Calculated properties

compound & space group & method & volume [Å³/atom] \\
\hline
Mo3Te3Br & R-3 & r²SCAN+rVV10 & 25.9 \\
Ir$_{11}$Gd$_{2}$B$_{7}$ & Pm & r²SCAN & 12.8 \\
Mg2CoH5 & C2/m & r²SCAN & 8.0 \\
GaCaO$_{2}$Cl & C2/m & r²SCAN & 16.0 \\
Ta$_{2}$BO$_{2}$ & P-3m1 & r²SCAN+rVV10 & 11.9 \\
cubic elpasolite cesium sodium lanthanum bromide & - & HSE06 & 40.0 \\
CaRb$_{2}$SiS$_{4}$ & I-42m & r²SCAN+rVV10 & 26.4 \\
CoRbGe$_{2}$O$_{6}$ & P-31m & r²SCAN+rVV10 & 14.0 \\